Calculated properties

When Ni2ZnAl2 in P-3m1 is calculated with r2SCAN, the volume per atom is 13.5 Å3/atom.
We ran r²SCAN+D3(BJ)-ATM on Y3Se2 in R-3c and found that its formation energy from the elements is -1.55 eV atom⁻¹.